Calculated properties

At the r2SCAN level, the 99Ru Mössbauer spectrum of MoRu3P2 in Pmc21 shows an average Mössbauer isomer shift (IS) referenced to ruthenium metal of -0.42 mm/s.
According to r2SCAN+rVV10, C₂₄H₁₈CuN₂O₈ in P-1 has an incompressibility of 19 GPa.